Calculated properties

Formula; System; Method; Closest approach of the molecule's H to any surface Ru atom [Å]; net charge of the adsorbed molecule by Bader charge analysis [e]
Ru(0001) slab carrying a complete H adlayer in the fcc hollows; H2 adsorbed, surface cell area 1.01 nm²; r2SCAN+rVV10; 3.38; -0.01